Computed values

Calculations on Zn4SnTe5 (R-3m) with LDA yield a density of states within about 0.2 eV of the Fermi energy of 0.294 states/eV per atom.
With rVV10, we obtain for 1T-TiTe2 (+3% shear deformation between [1-100] and [0001]) a density of states within about 0.2 eV of the Fermi energy of 0.521 states/eV per atom, an average electron speed at the Fermi level of 3.698 10⁵ m/s, an elastic strain energy of 1.149 meV per atom and a shear stress τ of 0.425 GPa.
With LC-ωPBE+SOC, we obtain for MgPb4S4Se (C2/m, monoclinic) a volume per atom of 25.1 Å³ per atom.
With LDA, we obtain for Sn4ZrS9Te (P3m1, trigonal) a density of states within about 0.4 eV of the Fermi energy of 0.168 states/eV per atom.
Calculations on YSc2GaN4 (Pmm2, orthorhombic) with PET-OMAD-S (machine-learned potential) (remark: without LO-TO splitting) yield a highest Γ-point phonon frequency of 626 cm^-1.
Calculations on Ca2GeO4 (Ama2, orthorhombic) with HSE06 yield a calculated minimum direct band gap of 5.282 eV.
With HSE06, we obtain for ordered In2S2.5Te0.5 (C2/m, monoclinic) (remark: doubtful: the gap is so narrow that the bands may be inverted) a conduction-band effective mass of 0.10 mₑ.
Calculations on Zr2VAl3 (R-3m) (+1.2% uniaxial strain along [0001]) with HSE06 yield a density of states within about 0.2 eV of the Fermi energy of 0.423 states/eV per atom, a spin polarisation near the Fermi level of 12.45 %, a maximum spin magnetic moment on a single atom of 2.046 μB, an elastic strain energy of 1.759 meV per atom and a uniaxial stress (+ tensile, − compressive) of 2.496 GPa.